| Formula | Symmetry | Method | Formation enthalpy [eV atom⁻¹] |
|---|---|---|---|
| SnTiOs$_2$ | Fm-3m, no. 225 | r²SCAN | -0.3 |